a fit to the RPA's screening (on r2SCAN's bands) predicts that Li$_{2}$PbMgO$_{4}$ (I$\bar{4}$m2) has a screening parameter μ of 1.35 Å⁻¹. r2SCAN+U predicts that Zn$_{2}$VO$_{4}$ (Imma) has a r2SCAN+U BTE phonon MFP at 50% thermal conductivity accumulation at room temperature of 49.1 nm, a r2SCAN+U BTE 4ph share of heat-carrying phonon scattering at room temperature of 8.6 % and a normalised phonon thermal conductivity κ$_{ph}$/κ$_{ph}$,bulk at grain size d = 50 nm and T = 300 K (r2SCAN+U) of 55.7 %. G₀W₀@r2SCAN, with spin-orbit coupling where it matters, at 300 K predicts that Cd$_{5}$Te$_{4}$Se (I$\bar{4}$) (start: r²SCAN, carriers: electrons) has an electron DOS effective mass (G0W0) of 0.10 m_0. r²SCAN predicts that OsSbTe (P21/c) has an aa component of the lattice thermal conductivity tensor at room temperature (BTE with r2SCAN force constants) of 20.96 W/mK, a component of the lattice thermal conductivity tensor along b at room temperature (DFT-r2SCAN, BTE) of 20.40 W/mK, a κ$_{L}$,c(300 K) from DFT (r2SCAN) + phonon BTE of 21.05 W/mK, a phonon mean-free-path at a normalised accumulated thermal conductivity of 0.5 at room temperature (Peierls–Boltzmann equation, r²SCAN) of 84.7 nm, a Tr(κ$_{L}$)/3 of the isotopically pure material at room temperature (BTE, r2SCAN functional) of 21.74 W/mK and a 4ph scattering rate Γ$_{4ph}$ normalised by the total rate for heat-carrying modes at room temperature (BTE with r2SCAN force constants) of 3.5 %. r²SCAN predicts that the CaNiIn$_{3}$(001) surface (Pnma) (no spin) has a work function Φ of 2.66 eV. r2SCAN+U gives Sr$_{3}$LaMnCrO$_{8}$ (Amm2) a largest atom-resolved magnetic moment of 2.51 μ_B, a μ_0M_s of 0.00 T and a lowest energy among non-FM spin configurations, referenced to FM of -89 meV per magnetic atom. r²SCAN gives DyZn$_{5}$ (P6/mmm) a heat of formation of -0.35 eV/atom. r²SCAN gives Ca$_{3}$GeO (Pnma) a magnetic moment per atom of 0.00 Bohr magnetons per atom. r2SCAN+U gives orthorhombic La2CoO4 (Cmce) a shear elastic modulus of 62 GPa and an E-modulus of 162 GPa. HSE06 predicts that LaCuAsO (P4/nmm) has a heat of formation of -1.83 eV/atom. PBEsol gives wurtzite magnesium monosulfide (P6$_{3}$mc) a bulk modulus B$_{0}$ of 58 GPa. Measurements on MgS (Fm-3m) find a bulk modulus of 78.9 GPa. Boltzmann equation in r2SCAN+rVV10, with Ag's mass set to 63.5 predicts that kesterite AgCuZnSnSe$_{4}$ (temperature: 300, mass of: Ag, mass: 63.5) has a relative coherence contribution to the lattice thermal conductivity at room temperature (BTE, r2SCAN, one element's mass changed) of 5.47 %, a relative weight of four-phonon processes in the scattering of heat-conducting phonons at room temperature after changing the mass of one atomic species (r2SCAN Boltzmann transport) of 28.4 %, a mean free path above which phonons carry half of the heat at room temperature (Boltzmann transport equation, r²SCAN, altered mass for one element) of 83.3 nm, a κ$_{L}$ along a at room temperature (BTE, r2SCAN, one element's mass modified) of 2.37 W/mK, a r2SCAN lattice thermal conductivity κ$_{lat}$ in the b direction at room temperature from the Boltzmann transport equation with one element's mass altered of 2.37 W/mK and a c-axis lattice thermal conductivity at room temperature from the Boltzmann transport equation in r2SCAN with the atomic mass of one element altered of 2.31 W/mK. r²SCAN gives the TaV$_{2}$N$_{3}$(010) surface (C2/m) (remark: perhaps lowered by a distortion) a surface energy of 1.64 J m-2. r2SCAN with the gap of HSE06, with independent particles predicts that Hf$_{2}$TiO$_{6}$ (Pbcn) has an imaginary refractive index k of the film at 193 nm of 0.81 and a refractive index n of the film at 193 nm of 2.37. r2SCAN, from the Fermi surface predicts that Nb$_{4}$SiC$_{3}$ MAX phase has an average plasma frequency of 4.25 eV. r2SCAN+rVV10 gives CeCd(PO4)2 (I-4m2) a V/N of 12.1 Å³ per atom.